DFT results

Task: estimate the SCAN result for ZrMoC (P31m) (remark: doubtful: it includes the strain energy of another functional's geometry).
Answer: formation energy -0.46 eV per atom

Q: What does PET-OMat-S (machine-learned potential) give for Lu$_{3}$C (Immm)?
A: The formation energy is -0.23 eV per atom.

Q: What does AM05 give for Li$_{2}$LaAlTe$_{4}$ (P2/m)?
A: The formation energy is -0.93 eV per atom.

Task: estimate the PBEsol result for SrLaAuS3 (Cmcm).
Answer: formation energy -1.65 eV per atom

Task: estimate the HSE06 result for Heusler ScCu2Ga (Fm-3m) (remark: doubtful: it includes the strain energy of another functional's geometry).
Answer: formation energy -0.43 eV per atom

Q: What does HSE06 give for TiRu$_{2}$CN$_{2}$ (Cm) (remark: doubtful: it relaxed to a cell whose proportions differ from the given one's by over 8%)?
A: The formation energy is -0.19 eV per atom.

Q: What does WC give for VTa$_{5}$Pt$_{2}$ (P-4m2) (remark: doubtful: it includes the strain energy of another functional's geometry)?
A: The formation energy is -0.39 eV per atom.

Task: estimate the PET-OMat-S (machine-learned potential) result for MgWPt2 (P4/mmm).
Answer: formation energy -0.50 eV per atom

Q: What does PET-OMat-S+D3(BJ) (machine-learned potential) give for BaCaSe6 (Amm2)?
A: The formation energy is -0.88 eV per atom.

Q: What does HSE06 give for YScInAl (P4mm)?
A: The formation energy is -0.50 eV per atom.

Task: estimate the PBEsol result for BaMgSbH (P3m1).
Answer: formation energy -0.77 eV per atom

Q: What does PBEsol give for ScPt$_{2}$Si$_{2}$ (C2/m)?
A: The formation energy is -0.99 eV per atom.

Task: estimate the r2SCAN-L result for LiCuP2 (C2/m).
Answer: formation energy -0.23 eV per atom

Task: estimate the RPA@r2SCAN result for Ta$_{2}$WCu (Fm-3m).
Answer: formation energy 0.12 eV per atom

Task: estimate the HSE06 result for CaYGaSi (Amm2) (remark: doubtful: it includes the strain energy of another functional's geometry).
Answer: formation energy -0.67 eV per atom

Q: What does AM05+SOC give for AlB2-type TiB$_{2}$ (P6/mmm) (remark: doubtful: it includes the strain energy of another functional's geometry)?
A: The formation energy is -1.13 eV per atom.
Experimentally, it has a formation enthalpy of -76.14 kcal/mol (298 K, direct synthesis calorimetry).

Q: What does HSE06 give for TaAu$_{4}$ (C2/m)?
A: The formation energy is 0.04 eV per atom.

Q: What does SOGGA give for Pd$_{3}$TeSe$_{5}$ (R3)?
A: The formation energy is -0.34 eV per atom.

Q: What does PBEsol give for pyrite-type GeO$_{2}$?
A: The formation energy is -1.54 eV per atom.
In the lab, GeO2 (quartz type, P3121) shows a formation enthalpy of -131.7 kcal/mol.

Q: What does PBEsol give for YGeTe (P4/nmm)?
A: The formation energy is -0.98 eV per atom.

Task: estimate the PBEsol result for LiMgHgP (F-43m).
Answer: formation energy -0.36 eV per atom

Task: estimate the HSE06 result for W3MoC2Si2 (P3m1) (remark: doubtful: it includes the strain energy of another functional's geometry).
Answer: formation energy 0.06 eV per atom

Q: What does rVV10 give for TaCo$_{2}$B$_{4}$ (Immm) (remark: doubtful: it includes the strain energy of another functional's geometry)?
A: The formation energy is -0.44 eV per atom.

Task: estimate the WC result for Mg2LaHgP3 (P63/mmc) (remark: doubtful: it includes the strain energy of another functional's geometry).
Answer: formation energy -0.73 eV per atom